First-principles data

gas-phase reaction Al(N(CH3)2)2(acac) → Al(N(CH3)2)(CH3N)(acac) + CH3, acac: acetylacetonate | rev-vdW-DF2//PBE0-D3(BJ) (remark: not checked against measurements) | enthalpy change for the reaction at 298 K: 357.1 kJ mol⁻¹
the gas-phase reaction SbI3 + NH3 → SbI2(NH2) + HI | CCSD(T)//PBE0-D3(BJ) (remark: not checked against measurements) | ΔH(298 K) of reaction: 87.6 kJ mol⁻¹
the gas-phase reaction CH3CCCCH → CH2CCCCH + H | r2SCAN+rVV10//PBE0-D3(BJ) | enthalpy change for the reaction at 298 K: 332.8 kJ mol⁻¹
gas-phase reaction WH6 + H2O → WH5(OH) + H2 | ωB97M-V//PBE0-D3(BJ) (remark: not checked against measurements) | ΔH(298 K) of reaction: -144.1 kJ mol⁻¹ | ΔG (298 K, 1 bar): -138 kJ mol⁻¹ | ΔG (500 K, 1 bar): -134 kJ mol⁻¹ | ΔG (700 K, 1 bar): -132 kJ mol⁻¹
the gas-phase protolysis SiF4 + HI → SiF3I + HF | PW6B95-D3(BJ)//ωB97X-D3(BJ) | molar reaction enthalpy ΔrH at T = 298 K: 79.3 kJ mol⁻¹
gas-phase reaction Ti(NEtMe)4 → Ti(NHMe)(NEtMe)3 + C2H4 | ωB97M(2)//PBE0-D3(BJ) (remark: not checked against measurements) | ΔH(298 K) of reaction: 84.1 kJ mol⁻¹
the gas-phase reaction HCl + cyclo[OSiH2OSiH2] → HOSiH2OSiH2Cl, second reactant: a molecular model of a siloxane ring of two Si; surface modeled: silica | r2SCAN-D4//ωB97X-D3(BJ) (remark: not checked against measurements) | molar reaction enthalpy ΔrH at T = 298 K: -122.3 kJ mol⁻¹
gas-phase oxidative addition Ir(C2H4)(acac) + SiH4 → IrH(C2H4)(SiH3)(acac), acac: acetylacetonate | PBE0-D3(BJ)//ωB97X-D3(BJ) (remark: the same calculation in ωB97M-V missed its lab check on transition metals' reaction enthalpies) | molar reaction enthalpy ΔrH at T = 298 K: -239.7 kJ mol⁻¹
gas-phase formation of SiCl(CH3)3 and Al(CH3)Cl2 from Si(CH3)4 and AlCl3 via ligand exchange | PW6B95-D3(BJ)//ωB97X-D3(BJ) (remark: not checked against measurements) | molar reaction enthalpy ΔrH at T = 298 K: 23.3 kJ mol⁻¹
the gas-phase addition MoOCl4 + SiH2Cl2 → Mo(SiH2ClO)Cl5 | ωB97M-V//ωB97X-D3(BJ) (remark: not checked against measurements) | molar reaction enthalpy ΔrH at T = 298 K: 66.3 kJ mol⁻¹ | reaction Gibbs energy ΔrG at 100 °C and 1 bar: 126.2 kJ mol⁻¹ | reaction Gibbs energy ΔrG at 200 °C and 1 bar: 143.5 kJ mol⁻¹ | reaction Gibbs energy ΔrG at 300 °C and 1 bar: 160.7 kJ mol⁻¹ | reaction Gibbs energy ΔrG at 400 °C and 1 bar: 177.8 kJ mol⁻¹
gas-phase reaction CH3C(CH3)NH → CH3CNH + CH3 | ωB97M(2)//PBE0-D3(BJ) | enthalpy change for the reaction at 298 K: 375.4 kJ mol⁻¹
gas-phase reaction IrCl(cod) + SiH4 → IrH(cod) + SiH3Cl, cod: 1,5-cyclooctadiene | ωB97M(2)//PBE0-D3(BJ) (remark: not checked against measurements) | ΔH(298 K) of reaction: 55.5 kJ mol⁻¹
gas-phase reaction RuCp2 + Si(CH3)(OSiH3)3 → Ru(CH3)Cp + Si(OSiH3)3(cyclo[CHCHCHCHCH]), second reactant: a molecular model of a methyl; surface modeled: a low-k organosilicate | PW6B95-D3(BJ)//ωB97X-D3(BJ) (remark: not checked against measurements) | molar reaction enthalpy ΔrH at T = 298 K: 367.9 kJ mol⁻¹
the gas-phase reaction Al(iBu)3 → AlH(iBu)2 + Me2C=CH2 | CCSD(T)//PBE0-D3(BJ) (remark: not checked against measurements) | ΔH(298 K) of reaction: 103.5 kJ mol⁻¹
gas-phase reaction GaH3 → GaH + H2 | CCSD(T)//PBE0-D3(BJ) (remark: not checked against measurements) | ΔH(298 K) of reaction: 64.3 kJ mol⁻¹
the gas-phase reaction SiCl4 + HF → SiFCl3 + HCl | ωB97M-V//PBE0-D3(BJ) | ΔH(298 K) of reaction: -51.3 kJ mol⁻¹ | ΔG (298 K, 1 bar): -55 kJ mol⁻¹ | ΔG (500 K, 1 bar): -58 kJ mol⁻¹ | ΔG (700 K, 1 bar): -60 kJ mol⁻¹